* N-decorated O vacancy near the interface of amorphous HfO$_2$ on amorphous In$_3$GaZn$_2$O$_8$, a-In$_3$GaZn$_2$O$_8$ side of interface 2, d = 0.5 Å: TASK (remark: one site in one model; shallow levels aren't counted; includes a wider rearrangement of the stack) stable charge state at the VBM of amorphous In$_3$GaZn$_2$O$_8$ 3 e, stable charge state with the Fermi level at the conduction band minimum of a-In$_3$GaZn$_2$O$_8$ -1 e
* magnesium on the indium site near the interface of a-Al$_2$O$_3$ on a-In$_3$GaZn$_2$O$_8$, a-In$_3$GaZn$_2$O$_8$ side of interface 1, d = 2.4 Å: r²SCAN (remark: one site in one model; shallow levels aren't counted; includes a wider rearrangement of the stack) stable charge state at the VBM of amorphous In$_3$GaZn$_2$O$_8$ 1 e, stable charge state with the Fermi level at the conduction band minimum of a-In$_3$GaZn$_2$O$_8$ -1 e